At the GFN1-xTB (tight binding) level, Ga6N5P in P3m1 (+3% biaxial strain in the (0001) plane) shows a mean atomic volume of 15 Å³ per atom.